First-principles data

Compound & Space group & Case & Theory & Result \\
\hline
YPt2In & - & (010) film, about 9 Å thick (on the ordered crystal's own axes), with Ga for the outermost In & DFT-PBEsol & near-Fermi-level density of states (DOS, window half-width ≈ 0.2 eV) 0.490 states/eV per atom \\
Pd$_{5}$Ti$_{2}$ & P-1 & neutral Pd-site vacancy (next to 9 Pd and 3 Ti), supercell of 28 atoms & DFT-PBEsol & near-Fermi-level density of states (DOS, window half-width ≈ 0.4 eV) 0.743 states/eV per atom \\